With r2SCAN ΔSCF, we obtain for an indium–phosphorus divacancy (V_In–V_P) in indium phosphide (charge 0, atom: P with 4 In at 2.52 to 2.61 Å, 4.2 Å from the defect) (remark: such values missed their lab check, which had only other elements; one k-point can split like atoms by about 0.3 eV) a P 2p core-level shift relative to the perfect crystal of 0.32 eV, a P 2p initial-state CLS vs. defect-free bulk of 0.36 eV and a screening contribution to the P 2p binding-energy shift with respect to the pristine crystal of -0.04 eV. With r2SCAN+rVV10, we obtain for a surface C atom (bonded to 4 Si, and to Ru of the adsorbate; 0.6 Å below the adsorbate-free surface's top heavy atom) beside reacted RuO4 (split into ORu (on C and Si) and 3 × OH (with H from the slab, on Si)) on H/4H-SiC(0001) (1 ML, atop Si) (θ = 1.02 nm⁻²) (remark: other products may be lower) a shortest C-Si bond distance of 1.86 Å, a max. C-Si bond distance of 2.00 Å and a length of the C-Ru bond to the adsorbed species of 2.42 Å. With r2SCAN+rVV10, we obtain for wz-Al0.67Sc0.33N with Ti and compensating vacancies on 12.5% and 4.17% of the cation lattice sites, respectively (zero pressure, single Al24Sc16Ti6N48 SQS realization, uniform (no nucleation or domain walls) switching through the layered hexagonal structure) (remark: this method missed its lab check; real films switch at far lower fields) an intrinsic coercive field from the maximum slope of the switching path, forward of 4.4 MV/cm and a backward intrinsic coercive field (maximum-slope estimate from the switching path) of 3.7 MV/cm. With HSE06 (partly with r2SCAN force constants) + T-matrix and Boltzmann transport, we obtain for a lanthanum-for-gallium substitution (La_Ga) in monoclinic gallium(III) oxide (octahedral Ga site, neutral charge state, defect concentration 1 × 10²⁰ cm⁻³, T = 300 K, RTA) (remark: the same calculation in r2SCAN missed its lab check) an upper cutoff frequency for 50% of the cumulative phonon thermal conductivity of 2.2 THz and a cutoff phonon mean free path for 50% accumulation of κ_lat of 40 nm. Calculations on CH3CH(CH3)NH2 adsorbed on Rh(111) with rev-vdW-DF2 (remark: this method missed its lab check) yield a surface binding energy of the adsorbate, Eb (negative if bound) of -1.44 eV and a ΔE_form with CH4, NH3 and H2 gases as the energy reference of 0.64 eV. Calculations on O diffusing along the Σ11 (113)[1-10] STGB of fcc Cu with PBEsol (remark: the same calculation in r2SCAN missed its lab check) yield an activation enthalpy of diffusion in the [1-10] direction, including any defect formation enthalpy of 0.76 eV, an activation enthalpy of diffusion in the [33-2] direction, including any defect formation enthalpy of 0.95 eV, an activation energy difference relative to bulk diffusion, along the easiest direction of 0.19 eV and a Qgb,min − Q_bulk + E_seg of -0.54 eV. With r2SCAN, we obtain for the 96 O atoms in InGaZnO4 (amorphous, quench rate = 270 K/ps) (quenched structure 5, no defects) (remark: not checked against measurements; a learned potential made the glass) an atom-to-atom spread (1σ) of the initial-state O 1s shift of 0.39 eV, a most negative initial-state O 1s XPS chemical shift from the mean binding energy of -0.78 eV and a highest O 1s binding energy shift from the atoms' average in the initial-state approximation of 0.98 eV. Calculations on gaseous GaH2(PMe3) (name: dihydrido(trimethylphosphine)gallium) with ωB97M-V//ωB97X-D3(BJ) (remark: not checked against measurements) yield an electron affinity E(optimized neutral) − E(optimized anion) of 0.69 eV. Calculations on the reaction Ru(EtCp)2 → C14H17Ru* + H* (by C-H scission; Ru(EtCp)2 = bis(ethylcyclopentadienyl)ruthenium) at a full inhibitor layer of acetic acid (bound by AcOH + OH* → C2H3O2* + H2O; 5.6 per nm²) on OH-covered Cu2O(100) (5.6 bridging OH per nm²), a model for native Cu oxide (1.43 nm² periodic slab, gas held at 10 Pa) with transition-state theory on optB88-vdW//r2SCAN+rVV10 (remark: not checked against measurements; a higher saddle may lie on the way; other bonds change too; the product can fall back, so it assumes a further step that takes 1 s; with estimated vibrations) yield a log10(r_net / s⁻¹) per site at 150 °C, competing reactions neglected of -32.5, a log10(r_net / s⁻¹) per site at 250 °C, competing reactions neglected of -28.9 and a log10(r_net / s⁻¹) per site at 350 °C, competing reactions neglected of -26.5. Calculations on SiH4 adsorbed on H-terminated Si(110), with one H on each top Si atom (molecular adsorption, coverage 0.80 nm⁻²) with rev-vdW-DF2//r2SCAN+rVV10 (remark: not checked against measurements) yield an adsorption energy, negative when adsorption is favourable of -0.16 eV. With HSE06 on r2SCAN geometries, we obtain for a Zn atom (neighbours O at 1.89, 1.99 and 2.06 Å; nearest metal Zn at 2.82 Å; 2.08 Å from the defect) with the most spin in its sphere at an O vacancy (charge +1; the missing O was bonded to 1 In, 1 Ga and 2 Zn; nearest metals Zn at 2.1 Å, Zn at 2.1 Å, In at 2.5 Å, Ga at 2.9 Å and Ga at 3.2 Å) in amorphous indium gallium zinc oxide with an atomic ratio of In:Ga:Zn = 3:1:2 (remark: not checked against measurements; a learned potential made the glass; it may ionize in a larger cell; the isotropic part lacks core polarization; this form is never the stable one in HSE06) a contact hyperfine coupling to the Zn-67 nucleus of 307 MHz, a principal ⁶⁷Zn hyperfine coupling constant of smallest magnitude of 297 MHz, an intermediate-magnitude principal value of the ⁶⁷Zn hyperfine tensor of 299 MHz and a zinc-67 principal hyperfine parameter A of largest magnitude of 323 MHz. With HSE06 + Boltzmann transport with a constant relaxation time, we obtain for GaPdSc [Pnma, No. 62] (DFT-r2SCAN optimised structure, b0 < a0 < c0) (remark: the same calculation in r2SCAN missed its lab check on Hall coefficients for a constant mean free path; a component's sign depends on the scattering that is assumed; so anisotropic that a polycrystal's value can lie far from the mean) an ordinary RH at 295 K (H ∥ a, low-field limit, negative if electron-like) of 5.50 ×10⁻¹⁰ m³/C, an ordinary Hall coefficient for B ∥ b and ωcτ ≪ 1 at 295 K (RH < 0 for electrons) of 1.17 ×10⁻¹⁰ m³/C, a low-field ordinary Hall coefficient RH at 295 K for B ∥ c of 1.08 ×10⁻¹⁰ m³/C and a directionally averaged low-field Hall coefficient R0 at T = 295 K of 2.58 ×10⁻¹⁰ m³/C. With one-shot HSE06 on r2SCAN+rVV10 orbitals and geometries, we obtain for a free-standing (011) film of 8 cation layers cut from polar orthorhombic (Pca21) HfO2 (polar axis c, with 1 × (O replaced by N on the positive face and O replaced by F on the negative face) per 37 Å² cell) (remark: this method missed its lab check; the k-mesh can miss a band edge) a bulk-based ionization potential (IP) of the positive polar face of 7.21 eV and an IE from the bulk valence band edge (P⁻ face) of 7.39 eV. Calculations on a sulfur-for-arsenic substitution (S_As) in cubic boron arsenide [F-43m, No. 216] with r2SCAN yield a no. of unpaired e⁻ (charge +1) of 0.0, a no. of unpaired e⁻ (charge 0) of 1 and an on-site magnetic moment of S in the 0 charge state, integrated over the PAW sphere of 0.07 Bohr magnetons. Calculations on anatase TiO2 with 4 interstitial H and 1 Ti vacancy in 16 formula units (lowest-energy configuration found, relaxed to zero stress, space group P-4, parent anatase axes with a ≤ b, single domain at 0 K and constant strain) with r2SCAN+rVV10 with PBEsol's Born charges and ε∞ (remark: this method missed its lab check) yield a ⟨εs⟩ of 48.4, an a-axis static dielectric constant of 60.6, a static κ along the b axis of 60.6 and a static k value in the c direction of 24.1. Calculations on the RhCl(PF3)* fragmentation step giving RhCl* + PF3* on a RhAl(110) slab with an Al/Rh mixed termination with harmonic transition-state theory on r2SCAN+rVV10//rev-vdW-DF2 (remark: the same calculation in rev-vdW-DF2 missed its lab check on barriers) yield a decadic logarithm of the forward rate coefficient in s⁻¹ at 200 °C of 4.1, a decadic logarithm of the forward rate coefficient in s⁻¹ at 300 °C of 5.6, a decadic logarithm of the forward rate coefficient in s⁻¹ at 400 °C of 6.7 and a lg(k_rev/s⁻¹) at 300 °C, site-normalised, unit coverages of 7.6.